Simulation summary

According to PBEsol+DMFT, tetragonal Ti2IrAg (space group P4/mmm) has a calculated bandgap energy of 0.00 eV.
At the GGA-PBEsol level, monoclinic Cu3AlGa2O6 (space group C2/m) shows a θD from elastic constants of 517.7 K.
At the PBEsol+U level, MgZnCd2S2Se2 (space group Pm) shows a ΔE_mix vs. Pm MgCd3S2Se2 and Pm MgZn3S2Se2 of 13.44 meV/atom.
At the r²SCAN level, trigonal CdSnSeO6 (space group P312) shows a directionally averaged hole effective mass (harmonic mean) of 1.388 m0.
According to PET-OMat-S+D3(BJ) (machine-learned potential), InGa3Te2Se2 (space group R3m) has a formation enthalpy of -0.37 eV per atom.
At the HSE level, orthorhombic CsMgAuSe2 (space group Cmme) shows a calculated minimum direct band gap of 3.095 eV.
At the vdW-DF level, cubic LuIr4Au (space group F-43m) (remark: doubtful: it includes the strain energy of another functional's geometry) shows a formation enthalpy of -0.26 eV per atom.
According to HSEsol, tetragonal ordered ZnSe0.8Te0.2 (space group I-4m2) ((100) plane strained biaxially by -2%) has a calculated minimum direct band gap of 1.982 eV, a strain energy Es of 7.105 meV/atom and an avg. in-plane stress (+ = tension) of -2.458 GPa.